Simulation summary

formula; space group; system; method; remark; result
In3AlSb2As2; R3m; (0001) in-plane biaxial strain of -2.4%; MACE-MPA-0 (machine-learned potential); -; "strain energy 9.963 meV/atom; average in-plane stress (tensile positive) -2.167 GPa"
Si3C; P-3m1; +1% uniaxial strain along [11-20]; CHGNet 0.3.0 (machine-learned potential); doubtful: it relaxed to a cell whose proportions differ from the given one's by over 8%; "strain energy 0.328 meV/atom; uniaxial stress (tension positive) 1.024 GPa"
Fr2CdH4; I4/mmm; under +5.4% shear between [001] and [110]; r²SCAN+D3(BJ); -; "strain energy 1.314 meV/atom; σ_shear 0.391 GPa"
Sc2TeSe; P-6m2; +1.5% [0001] uniaxial strain; PET-OMAD-S (machine-learned potential); -; "strain energy 1.061 meV/atom; uniaxial stress (tension positive) 1.006 GPa"
MgCd4S2Se3; R3m; -4.5% [0001] uniaxial strain; DFT-PBEsol; -; "strain energy 10.18 meV/atom; uniaxial stress (tension positive) -2.641 GPa"
La4N2S3; C2/c; -1.5% uniaxial strain along [010]; PET-MAD-S 1.6 (machine-learned potential); -; "strain energy 1.733 meV/atom; uniaxial stress (tension positive) -1.565 GPa"
Sb2S2Se; R-3m; -1.5% biaxial strain in the (0001) plane; optB86b-vdW; doubtful; strain energy 3.641 meV/atom
Ca2Pd3Si; R-3m; (11-20) in-plane biaxial strain of +2%; PET-OMat-S (machine-learned potential); -; "strain energy 7.723 meV/atom; average in-plane stress (tensile positive) 3.216 GPa"
NaLi2AgI4; I-42m; -1.5% uniaxial strain along [110]; DFT-r2SCAN; -; "strain energy 0.276 meV/atom; uniaxial stress (tension positive) -0.167 GPa"
Ni8Sn; I4/mmm; (001) in-plane biaxial strain of +1.5%; SevenNet-l3i5 (machine-learned potential); -; "strain energy 2.899 meV/atom; average in-plane stress (tensile positive) 2.540 GPa"
cesium lead bromide; I4/mcm; (110) in-plane biaxial strain of +0.8%; DFT-PBEsol; -; "strain energy 0.770 meV/atom; average in-plane stress (tensile positive) 0.388 GPa"
Mg3ZnO4; Cmmm; +2% biaxial strain in the (001) plane, other dimensions held; DFT-r2SCAN; -; "strain energy 9.340 meV/atom; average in-plane stress (tensile positive) 7.939 GPa"
CdGaAlSSe3; P1; -1% biaxial strain in the (001) plane; DFT-r2SCAN; -; "strain energy 0.702 meV/atom; average in-plane stress (tensile positive) -0.451 GPa"
MgZnTe2; I-42d; (110) in-plane biaxial strain of +1%; DFT (LDA); -; "strain energy 1.278 meV/atom; average in-plane stress (tensile positive) 0.764 GPa"
Mg2Zn2STe3; Pmm2; +1% [100] uniaxial strain; DFT (LDA); -; "strain energy 0.452 meV/atom; uniaxial stress (tension positive) 0.561 GPa"
CsYHgF6; P312; -1% [0001] uniaxial strain; DFT-r2SCAN; -; "strain energy 0.087 meV/atom; uniaxial stress (tension positive) -0.125 GPa"
MgHgGe2As4; I-4; -2.4% [001] uniaxial strain; DFT-PBEsol; -; "strain energy 1.791 meV/atom; uniaxial stress (tension positive) -0.932 GPa"
Be2Cd2ZnHgS6; Cm; +0.75% shear strain between [100] and [010]; BEEF-vdW; -; "strain energy 0.058 meV/atom; σ_shear 0.124 GPa"
Nb2AsP; Pc; under +1.8% shear between [100] and [010]; B3LYP; -; "strain energy 1.517 meV/atom; σ_shear 1.567 GPa"
beta-aluminum titanate; -; +1% [001] uniaxial strain; rigid-ion Morse (force field); doubtful: it relaxed to a cell whose proportions differ from the given one's by over 8%; "strain energy 0.519 meV/atom; uniaxial stress (tension positive) 1.581 GPa"
SbS; P-3m1; under +2.25% shear between [11-20] and [0001]; vdW-DF3-opt1; -; "strain energy 1.070 meV/atom; σ_shear 0.615 GPa"
IGZO; R3m; -1% [0001] uniaxial strain; DFT-PBEsol; -; "strain energy 0.650 meV/atom; uniaxial stress (tension positive) -1.756 GPa"
zinc-blende magnesium telluride; -; -1% [001] uniaxial strain; DFT-PBEsol; -; "strain energy 0.201 meV/atom; uniaxial stress (tension positive) -0.189 GPa"
AlN; F-43m; +3% biaxial strain in the (001) plane, other dimensions held; mBEEF; -; "strain energy 25.51 meV/atom; average in-plane stress (tensile positive) 12.82 GPa"
C54 RuAl2; -; +0.75% [010] uniaxial strain; DFT (LDA); -; "strain energy 0.729 meV/atom; uniaxial stress (tension positive) 2.309 GPa"
GaAlTeS; P3m1; (0001) in-plane biaxial strain of -2.4%; rev-vdW-DF2; -; "strain energy 9.869 meV/atom; average in-plane stress (tensile positive) -2.590 GPa"
ScAl5N6; P3m1; +3% biaxial strain in the (0001) plane; PET-OMAD-S (machine-learned potential); -; "strain energy 20.77 meV/atom; average in-plane stress (tensile positive) 9.450 GPa"
AcAg2BS4; I222; -3.6% [100] uniaxial strain, lateral dimensions fixed; DFT-r2SCAN; -; "strain energy 10.11 meV/atom; uniaxial stress (tension positive) -4.609 GPa"
chalcostibite copper antimony disulfide; Pnma; (001) in-plane biaxial strain of -0.8%; DFT-PBEsol; -; "strain energy 0.870 meV/atom; average in-plane stress (tensile positive) -0.882 GPa"
SnSi6C; P-42m; (001) in-plane biaxial strain of -2.4%; SCAN+rVV10; -; "strain energy 13.04 meV/atom; average in-plane stress (tensile positive) -4.795 GPa"
In2GaAlAs3P; Cm; (001) in-plane biaxial strain of +2%; DFT-PBEsol; -; "strain energy 6.703 meV/atom; average in-plane stress (tensile positive) 2.138 GPa"
rock-salt GaN; Fm-3m; -3% biaxial strain in the (111) plane; DFT (LDA); -; "strain energy 36.34 meV/atom; average in-plane stress (tensile positive) -21.82 GPa"